At the GGA-PBEsol level, TiZrN<sub>2</sub> (P4/mmm) (at 2 gigapascals) shows a density of states within about 0.2 eV of the Fermi energy of 0.397 states/eV per atom and a mean Fermi velocity ⟨v<sub>F</sub>⟩ of 7.619 10⁵ m/s.

At the GGA-PBEsol level, Sb<sub>3</sub>Ga<sub>2</sub>P<sub>3</sub>As<sub>2</sub> (R3m) shows a density of states within about 0.2 eV of the Fermi energy of 0.240 states/eV per atom.